- AgCuHgGeS4 (space group I-4, tetragonal), missing germanium atom (v(Ge)): r2SCAN with HSE06 band edges (remark: further charges may be stable) E(+2/0) - E_VBM 0.46 eV, E_CBM - E(+2/0) 0.58 eV, E(0/-2) - E_VBM 0.88 eV, E_CBM - E(0/-2) 0.16 eV
- EuAuIn2(010) (space group Cmcm, orthorhombic), outermost layer Eu, subsurface 2 In: r²SCAN isotropic surface stress f (tensile positive) 0.0 N/m